Simulation summary

Mg₂Hg₂OF₆ (Fd3̄m)
functional: r²SCAN
G: 39 GPa
Young's modulus of elasticity: 105 GPa

strontium lanthanum selenide SrLa₂Se₄ (I4̄2d)
functional: r²SCAN
G: 31 GPa
Young's modulus of elasticity: 80 GPa

magnesium peroxide (Pa3̄)
functional: r²SCAN
G: 94 GPa
Young's modulus of elasticity: 230 GPa

Pd-Ga-Sn compound Pd₁₄GaSn (P4/mmm)
functional: r²SCAN
G: 42 GPa
Young's modulus of elasticity: 117 GPa